## Y2CoAs in Amm2
DFT (r2SCAN) results
absolute value of the nuclear quadrupole coupling constant of arsenic: 44.6 MHz
highest As NQR frequency: 22.5 MHz

## CsMgAuS2 in Cmme
r2SCAN+rVV10 results
absolute value of the nuclear quadrupole coupling constant of magnesium: 6.58 MHz
highest Mg NQR frequency: 1.96 MHz
principal EFG component V_zz at the S site: 8.46 ×10²¹ V/m²
η of the EFG at S: 0.13
absolute value of the nuclear quadrupole coupling constant of sulfur: 14.2 MHz
highest S NQR frequency: 7.12 MHz

## LaGaIrO6 in P-31c
DFT (r2SCAN) results
absolute value of the nuclear quadrupole coupling constant of gallium: 5.28 MHz
highest Ga NQR frequency: 2.65 MHz
principal EFG component V_zz at the O site: 6.75 ×10²¹ V/m²
η of the EFG at O: 0.22
absolute value of the nuclear quadrupole coupling constant of oxygen: 4.18 MHz
highest O NQR frequency: 1.24 MHz

## CaCoP2O7 in P21/c
r2SCAN+U results
absolute value of the nuclear quadrupole coupling constant of cobalt: 80.0 MHz
highest Co NQR frequency: 15.7 MHz

## ScHf2Cu4Ge4 in Immm
DFT (r2SCAN) results
absolute value of the nuclear quadrupole coupling constant of hafnium: 703 MHz
highest Hf NQR frequency: 144 MHz
principal EFG component V_zz at the Cu site: -1.31 ×10²¹ V/m²
η of the EFG at Cu: 0.29
absolute value of the nuclear quadrupole coupling constant of copper: 6.95 MHz
highest Cu NQR frequency: 3.52 MHz

## SrCaNi3 in P3m1
r2SCAN+rVV10 results
absolute value of the nuclear quadrupole coupling constant of calcium: 1.79 MHz
highest Ca NQR frequency: 0.383 MHz

## BaSrPt2Ga2 in P-3m1
DFT (r2SCAN) results
absolute value of the nuclear quadrupole coupling constant of strontium: 35.9 MHz
highest Sr NQR frequency: 5.98 MHz
principal EFG component V_zz at the Ga site: 12.9 ×10²¹ V/m²
η of the EFG at Ga: 0.00
absolute value of the nuclear quadrupole coupling constant of gallium: 53.5 MHz
highest Ga NQR frequency: 26.7 MHz

## BaCuO2Cl in Cmcm
DFT (r2SCAN) results
absolute value of the nuclear quadrupole coupling constant of copper: 69.3 MHz
highest Cu NQR frequency: 34.7 MHz
principal EFG component V_zz at the O site: -11.3 ×10²¹ V/m²
η of the EFG at O: 0.07
absolute value of the nuclear quadrupole coupling constant of oxygen: 6.98 MHz
highest O NQR frequency: 2.09 MHz

## UNi2Ru in P4/mmm
DFT (r2SCAN) results
absolute value of the nuclear quadrupole coupling constant of ruthenium: 147 MHz
highest Ru NQR frequency: 44.2 MHz

## CaGeO2(OH)2 in Cc
DFT (r2SCAN) results
absolute value of the nuclear quadrupole coupling constant of germanium: 39.0 MHz
highest Ge NQR frequency: 6.21 MHz

## Pd2PtCu in Cmmm
DFT (r2SCAN) results
absolute value of the nuclear quadrupole coupling constant of copper: 6.07 MHz
highest Cu NQR frequency: 3.23 MHz

## BaZnB2O5 in C2
DFT (r2SCAN) results
absolute value of the nuclear quadrupole coupling constant of zinc: 30.6 MHz
highest Zn NQR frequency: 9.17 MHz
principal EFG component V_zz at the B site: 2.66 ×10²¹ V/m²
η of the EFG at B: 0.40
absolute value of the nuclear quadrupole coupling constant of boron: 2.61 MHz
highest B NQR frequency: 1.34 MHz